First-principles data

PBE+D3(BJ) run on Ga₆PAs₅(010) [Cm, #8], 12.1 Å thick layer (remark: doubtful: it includes the strain energy of another functional's geometry) finished: γ_surf = 0.82 J m⁻²
GGA-PBEsol run on CdZn₂SSe₂(112̄0) [P3m1, #156], 8.1 Å thick layer finished: γ_surf = 0.40 J m⁻²
PBEsol+D3(BJ) run on BeZnSe₂(110) [I4̄2d, #122], 7.8 Å thick layer (remark: doubtful: it includes the strain energy of another functional's geometry) finished: γ_surf = 0.87 J m⁻²
SevenNet-l3i5 (machine-learned potential) run on Ba₂CuO₃(010) [Immm, #71], 8.2 Å thick layer finished: γ_surf = 0.59 J m⁻²
GGA-PBE run on Si₃CGe₂(100) [I4̄m2, #119], 7.2 Å thick layer (remark: doubtful: it includes the strain energy of another functional's geometry) finished: γ_surf = 0.85 J m⁻²
GGA-PBEsol run on orthorhombic NiGe [Pnma], (100) surface, 10.6 Å film finished: γ_surf = 2.04 J m⁻²
WC run on FeSi-type cobalt monosilicide(001), 6.6 Å thick layer (remark: doubtful: it includes the strain energy of another functional's geometry) finished: γ_surf = 2.33 J m⁻²
r²SCAN run on ordered Mg₀.₅Zn₀.₅Se(101̄0) [R3̄m, #166], 5.5 Å thick layer finished: γ_surf = 0.43 J m⁻²
GGA-PBE run on GaAl4Sb5 [Imm2], (100) surface, 6.5 Å film (remark: doubtful: it includes the strain energy of another functional's geometry) finished: γ_surf = 0.58 J m⁻²
PET-OMAD-S (machine-learned potential) run on beta-TaNO(010) [P2₁/c, #14], 5.1 Å thick layer finished: γ_surf = 3.11 J m⁻²
GGA-PBE run on ZrTaC₂(112̄0) [R3̄m, #166], 4.8 Å thick layer (remark: doubtful: it includes the strain energy of another functional's geometry) finished: γ_surf = 3.48 J m⁻²
GGA-PBE run on Ta₂NbC₃(001) [I4/mmm, #139], 6.7 Å thick layer finished: γ_surf = 1.51 J m⁻²
DFT-LDA run on In₂GaP₃(100) [I4̄m2, #119], 6.1 Å thick layer (remark: doubtful: it includes the strain energy of another functional's geometry) finished: γ_surf = 0.89 J m⁻²
BLYP run on ZrTiSi2 [P21/m], (010) surface, 7.4 Å film (remark: doubtful: it includes the strain energy of another functional's geometry) finished: γ_surf = 1.34 J m⁻²
PET-OMAD-S (machine-learned potential) run on TiTaSi₄(110) [C2/m, #12], 10.3 Å thick layer finished: γ_surf = 1.99 J m⁻²
GGA-PBEsol run on Fe₃PtPd₂(110) [P4/mmm, #123], 3.8 Å thick layer (remark: doubtful: it includes the strain energy of another functional's geometry) finished: γ_surf = 2.40 J m⁻²